transition-state theory with Eckart tunneling on ωB97M-V//ωB97X-D3(BJ) run on gas-phase protolysis MoO2Cl2 + HN(CH3)2 → MoO2(N(CH3)2)Cl + HCl (remark: this method missed its lab check on rates) finished: log10(k∞/k_coll) at 100 °C = -10.8, log10(k∞/k_coll) at 200 °C = -9.7, log10(k∞/k_coll) at 300 °C = -8.9, log10(k∞/k_coll) at 400 °C = -8.3
transition-state theory on optB88-vdW//r2SCAN+rVV10 run on OH-terminated amorphous SiO₂ (4.1 OH nm⁻²), reaction O-H* + Hf(MeCp)2Me2 → O-Hf(MeCp)2Me* + CH4 (Hf(MeCp)2Me2 = dimethylbis(methylcyclopentadienyl)hafnium), 1.45 nm² periodic slab, gas held at 10 Pa (remark: r2SCAN+rVV10 missed its lab check on sticking probabilities; one patch of a glass that a learned potential made; the slab has a lower form) finished: Arrhenius activation energy of the reaction from the adsorbed state at 250 °C = 0.45 eV, log10 of the surface reaction rate constant relative to the adsorbed state, k in s⁻¹, T = 250 °C = 6.8, log10 of the rate constant of the reverse reaction in s⁻¹ at 250 °C = -10.7, log10 of the reaction probability at 250 °C = -0.1
LC-ωPBE-D3(BJ)/SMD//B3LYP-D4 run on aqueous cleavage of the Si-O bond of Si(CH2Cl)(OH)2-OSiH3 (a cluster model of a low-k film or a silane's monolayer) by HF with H3O⁺, associative reaction path, 1 M etchant as a preformed complex, 3 added explicit waters (remark: this method missed its lab check) finished: free energy of the pre-reaction complex with respect to the isolated reactants at 25 °C = 21.7 kJ mol⁻¹, first transition-state Gibbs energy referenced to infinitely separated reactants (silicon–fluorine bond formation and 3 hydrogen transfers, 25 °C) = 73.7 kJ mol⁻¹, Gibbs free energy of the first intermediate (adduct) relative to the separated reactants at 25 °C = 30.3 kJ mol⁻¹, Gibbs energy ΔG of the 2nd intermediate (addition complex) relative to the infinitely separated reactants at 25 °C = 45.5 kJ mol⁻¹, relative Gibbs energy of the third transition state (hydrogen transfer, 25 °C, separated reactants = 0) = 46.4 kJ mol⁻¹, ΔG(INT3, adduct) vs. separated reactants at 25 °C = 45.0 kJ mol⁻¹
RPBE run on substitutional Ag on the Ni site at the Σ3 (112)[11̄0] symmetric tilt grain boundary of CsCl-type NiAl, 0.80 nm² per solute atom (remark: not checked against measurements) finished: E_seg,min (from a substitutional site in bulk NiAl, negative if bound) = -0.30 eV
HSE06 on r2SCAN geometries run on amorphous In-Ga-Zn-O (In:Ga:Zn = 1:3:2), Zn atom (bonded to 4 O; 3.44 Å from the defect) at interstitial H (charge -1; as H on metal; nearest metals Ga at 1.5 Å, Zn at 2.5 Å, In at 2.5 Å, Ga at 3.0 Å and Zn at 3.4 Å) (remark: such values missed their lab check; a learned potential made the glass; usually not the lowest form at this charge) finished: nuclear quadrupole coupling constant C_Q of ⁶⁷Zn = 22.8 MHz
DFT-HSE06 run on rutile GeO₂ (P4₂/mnm, tetragonal), vacant oxygen site, charge +1, spin 1/2, about C2v symmetry, nucleus: O with 3 Ge at 1.88 to 1.91 Å, 1.88 Å from the atom with the most spin, mean of 2 alike (remark: this charge is never the stable one) finished: p contribution to the site's PAW-sphere spin magnetisation = 0.017 electrons
r2SCAN+rVV10 run on WF₆ on clean GaN(101̄0), molecular adsorbate, areal density 1.01 nm⁻² (remark: partly dissociated, with a bond stretched by over 18%) finished: deformation energy of the substrate = 1.05 eV, deformation energy of the adsorbate = 4.27 eV, interaction term of the adsorption energy, with adsorbate and surface in their deformed geometries = -7.92 eV, Ec^nl contribution to E_ads = -0.47 eV
DFT-r2SCAN run on amorphous In-Ga-Zn-O (In:Ga:Zn = 4:2:3), O atom (neighbours In at 2.05 Å (which has 4 O), In at 2.07 Å (6 O), In at 2.10 Å (5 O); 2.6 Å from the defect) at an O vacancy (charge 0; the missing O was bonded to 1 In, 1 Ga and 1 Zn; nearest metals Ga at 1.5 Å, Zn at 1.6 Å, In at 2.1 Å, In at 3.2 Å and In at 3.4 Å) (remark: not checked against measurements; a learned potential made the glass; with the core hole its sign may differ) finished: initial-state O 1s core-level binding energy shift relative to the O average in the defect-free film = 0.12 eV, defect-induced initial-state shift in the O 1s binding energy of the same atom = 0.30 eV